## brannerite-type cadmium metavanadate
r2SCAN+rVV10 results
G: 50 GPa
modulus of elasticity in tension: 131 GPa

## La₂CuSe₄O₁₂ [P2₁/c]
r²SCAN results
ΔEf: -1.7 eV atom⁻¹

## NiAl7Ru8O32 [P-1]
r²SCAN results
bulk modulus K: 229 GPa

## Y10Sb3Te3 [P-62m]
r2SCAN+rVV10 results
cell volume per atom: 27 A^3/atom

## GaMn₃Cr₂ (001) [P4/mmm]
r²SCAN results
work function: 4.4 eV

## Zr₂CBi [P6₃/mmc]
r²SCAN results
ΔEf: -0.8 eV atom⁻¹

## Sr₂KSi₄O₁₀F (110) [P2₁/c]
r²SCAN results
surface energy σ: 0.9 J m⁻²

## RbAlO2 [Pbca]
HSE results
computed direct band gap: 5.73 eV
computed band gap with SOC: 5.70 eV

## MoNbB₃ [Cmcm]
r²SCAN results
G: 217 GPa
modulus of elasticity in tension: 527 GPa

## Cu₄Zr₃Si₂ (112̄1) [P6̄2m]
r²SCAN results
ΔE_ads of undissociated H₂ at the r²SCAN level: -0.46 eV

## SrSb2O4 [C2/m], scheme: MBD-FI, parts: layers
HSE06+TS (on r2SCAN+rVV10's structures) results
HSE06+TS exfoliation energy: 21.4 meV/Å²

## CoLiAs [P4/nmm]
RPA on RPBE's orbitals, for r2SCAN+rVV10's lowest face results
surface energy in the random phase approximation: 0.55 J m⁻²

## NiHfTe2 [Cmce]
HSE results
computed bandgap energy: 0.0 eV

## Ni₃Ca₂O₈ [C2/m]
r²SCAN results
G: 61 GPa
modulus of elasticity in tension: 160 GPa

## Pd₂CaAsP [I4/mmm]
r²SCAN results
net magnetic moment μ: 0.0 μB per atom

## Al₄GeO₈ [C2/m], Li interstitial (Liᵢ)
the study of a defect (r2SCAN, against HSE06's band edges, with one trapped carrier's self-interaction removed) results
energy of formation of the defect with the Fermi energy at the gap centre, in the growth limit that favours it: 0.49 eV
interstitial formation energy at mid-gap (elemental reference): -2.05 eV

## BaAs₂O₆ [C2/c]
r²SCAN results
mass density: 4.95 g cm⁻³
E_hull (compound itself excluded from the hull): 14 meV atom⁻¹
atomization energy per atom: 4.63 eV atom⁻¹

## orthorhombic lanthanum indate [Pnma], neutral La vacancy (V_La), lanthanum-rich environment
r²SCAN results
E_f: 12.8 eV

## Hg₂TeO₅ [C2/c]
HSE results
computed direct band gap: 0.82 eV
computed band gap with SOC: 0.80 eV

## SnPdSe₃ (203̄) [C2/m]
r2SCAN+rVV10 results
surface energy σ: 0.2 J m⁻²

## BiF₃ (bismuth trifluoride) [P321], spin-restricted
r2SCAN0 results
ΔEf: -2.6 eV atom⁻¹
experiment: BiF3 (phase not stated): formation enthalpy = -909.2 kJ/mol (298.15 K)

## double perovskite YSr₂SbO₆
r²SCAN results
ΔEf: -2.9 eV atom⁻¹

## PtNi₄La (100) [F4̄3m]
r²SCAN results
work function: 4.2 eV

## RuLa₄ [Pbcm]
r²SCAN results
ΔEf: -0.2 eV atom⁻¹

## Hf2VFeAl2 [Cmcm], (001) surface, slab: large
r²SCAN results
r²SCAN adsorption energy of H: -1.11 eV
r²SCAN adsorption energy of S: -3.77 eV
difference in adsorption energies (H minus S) at the r²SCAN level: 2.67 eV

## SnMgK₂S₄ [I4̄]
r2SCAN+rVV10 results
ΔEf: -1.2 eV atom⁻¹

## BiY₂O₂ [I4/mmm]
GGA-PBEsol results
bulk modulus K: 76 GPa

## Cd₂HgTe₂S [Cmc2₁]
a search for surface states (r2SCAN+rVV10) results
remark: may differ on a face or cut of like energy
computed in-gap extent of unoccupied surface states below the bulk CBM: 0.00 eV
computed in-gap extent of occupied surface states above the bulk VBM: 0.00 eV
computed total extent of surface states into the band gap: 0.00 eV

## Mg₂GeO₄ (magnesium orthogermanate) [Fd3̄m], O vacancy (V_O)
r2SCAN, against HSE06's band edges results
oxygen-vacancy donor ionization energy (EC − ED): 2.63 eV
deepest defect energy level (above the VBM or below the CBM, whichever is closer): 2.59 eV

## AgAsS [Pnma], Be interstitial (Beᵢ)
the study of a defect (r2SCAN, against HSE06's band edges) results
energy of formation of the defect with the Fermi energy at the gap centre, in the growth limit that favours it: 2.13 eV
interstitial formation energy at mid-gap (elemental reference): 0.10 eV

## SnPb₃S₄ [Pm3̄m]
r2SCAN+rVV10 results
ΔEf: -0.6 eV atom⁻¹

## ErRbS₂ [R3̄m]
r2SCAN+rVV10 results
bulk modulus K: 51 GPa